Calculated properties

At the RPBE on rescaled r²SCAN geometries level, an unsupported Ø 0.79 nm nanowire with [10-10] axial orientation, made of hexagonal IrAl3 (P63/mmc) (24 atoms/cell, cell formula Al18Ir6, 300 K, I ∥ wire axis) (remark: not checked against measurements) shows a ballistic conductance (Fermi level shifted by -0.2 eV) of 3.46 G₀, a ballistic conductance (Fermi level shifted by -0.1 eV) of 4.05 G₀, a ballistic conductance (Fermi level shifted by +0.1 eV) of 2.52 G₀ and a ballistic conductance (Fermi level shifted by +0.2 eV) of 1.80 G₀.